Calculated properties

monoclinic Mg4TaPN6 [Cm, #8] was studied in r²SCAN, where its volume equals 12 Å³ per atom.

Within HISS, SnCl$_3$ [R$\bar{3}$] is found to have a calculated band gap of 4.5 eV.